First-principles data

Calculations on polar orthorhombic (Pca21) HfO2 with Al on 6.25% of the cation sites and Nb on 6.25% of the cation sites (stress-free, one quasi-random Hf28Al2Nb2O64 cell, single domain, axis 1 the long one and 3 along the polarization as counted from fluorite) with DFT (r2SCAN) (remark: not checked against measurements) yield a piezoelectric constant e$_{33}$ of -1.57 C/m2, a piezoelectric constant e$_{31}$ of -2.91 C/m2, a piezoelectric constant e$_{32}$ of -1.77 C/m2, a piezoelectric constant e$_{15}$ of -0.53 C/m2 and a piezoelectric constant e$_{24}$ of 0.68 C/m2.
With r2SCAN+rVV10, we obtain for wurtzite GaN with Zn on 16.7% of the cation sites and Hf on 16.7% of the cation sites ((0001) film at 0% biaxial strain, one quasi-random Ga32Zn8Hf8N48 cell, single domain) (remark: not checked against measurements) a piezoelectric constant e$_{33}$ of 1.61 C/m2, a piezoelectric constant e$_{31}$ of -0.51 C/m2, a piezoelectric constant e$_{15}$ of -0.28 C/m2 and a piezoelectric stress constant e$_{31}$,f of a clamped thin film of -1.20 C/m2.
Calculations on wurtzite AlN alloyed with In at 8.33% of the cation sites (film orientation (0001), +1% biaxial strain, single quasi-random Al$_{44}$In$_4$N$_{48}$ supercell, mono-domain) with DFT (PBEsol) (remark: not checked against measurements) yield a piezoelectric constant e$_{33}$ of 1.68 C/m2, a piezoelectric constant e$_{31}$ of -0.57 C/m2, a piezoelectric constant e$_{15}$ of -0.29 C/m2 and a piezoelectric stress constant e$_{31}$,f of a clamped thin film of -1.12 C/m2.
Calculations on wurtzite Al$_{0.67}$Sc$_{0.33}$N co-doped with Mg (8.33% of cation sites) and Ti (8.33% of cation sites) (no applied stress, one SQS realization with cell contents Al$_{24}$Sc$_{16}$Ti$_4$Mg$_4$N$_{48}$, uniformly poled (one domain)) with DFT (PBEsol) (remark: not checked against measurements; functionals disagree widely) yield a piezoelectric constant e$_{33}$ of 4.18 C/m2.
Calculations on wurtzite AlN co-doped with Ca (8.33% of cation sites) and Zr (8.33% of cation sites) (film orientation (0001), -3% biaxial strain, single quasi-random Al$_{40}$Ca$_4$Zr$_4$N$_{48}$ supercell, mono-domain) with DFT (r2SCAN) (remark: not checked against measurements) yield a piezoelectric constant e$_{33}$ of 1.01 C/m2, a piezoelectric constant e$_{31}$ of -0.75 C/m2, a piezoelectric constant e$_{15}$ of -0.60 C/m2 and a piezoelectric stress constant e$_{31}$,f of a clamped thin film of -1.09 C/m2.
With hybrid DFT (HSE06), we obtain for wurtzite ZnO alloyed with Cd at 16.7% of the cation sites (no applied stress, one SQS realization with cell contents Zn$_{40}$Cd$_8$O$_{48}$, uniformly poled (one domain)) (remark: not checked against measurements) a piezoelectric constant e$_{33}$ of 1.21 C/m2, a piezoelectric constant e$_{31}$ of -0.57 C/m2, a piezoelectric constant e$_{15}$ of -0.44 C/m2 and a piezoelectric stress constant e$_{31}$,f of a clamped thin film of -1.20 C/m2.
Calculations on wurtzite AlN co-doped with Zn (16.7% of cation sites) and Si (16.7% of cation sites) (film orientation (0001), +2% biaxial strain, single quasi-random Al$_{32}$Zn$_8$Si$_8$N$_{48}$ supercell, mono-domain) with DFT-LDA (remark: not checked against measurements) yield a piezoelectric constant e$_{33}$ of 1.71 C/m2, a piezoelectric constant e$_{31}$ of -0.45 C/m2, a piezoelectric constant e$_{15}$ of -0.23 C/m2 and a piezoelectric stress constant e$_{31}$,f of a clamped thin film of -1.01 C/m2.
With r2SCAN+rVV10, we obtain for ZrO$_2$ (Pca2₁) (monodomain (111) film at a biaxial strain of +2%, Voigt axes set with 1 on the long axis and 3 on the polarization vector counted from the fluorite structure) (remark: not checked against measurements) a piezoelectric constant e$_{33}$ of -1.62 C/m2, a piezoelectric constant e$_{31}$ of -2.57 C/m2, a piezoelectric constant e$_{32}$ of -2.14 C/m2, a piezoelectric constant e$_{15}$ of -0.41 C/m2 and a piezoelectric constant e$_{24}$ of 0.76 C/m2.